Computed values

Calculations on [Ba(C₃H₃O₄)(H₂O)₈]⁺ in aqueous solution (capped square antiprismatic, singlet, ligand bound by 1 carboxyl O, protonated at carboxyl O; ligand, in any protonation state: malonate) with B3LYP-D4/C-PCM with 12 explicit outer waters yield a d_av(Ba–O_carboxyl) of 2.860 angstrom, an average barium–water bond length of 2.894 angstrom, a number of H-bonds donated to outer-shell waters of 13 and a total number of HBs accepted from the outer solvating waters of 7.